AlGaIn2P4 (Pm)
functional: GGA-PBEsol
theoretical density: 4.129 g/cm3
average nearest-neighbour interatomic distance: 2.404 Å
cell parameter a: 6.567 Å
lattice parameter b: 3.984 Å
lattice constant c: 6.921 Å
lattice angle β of the conventional cell: 90.03 degrees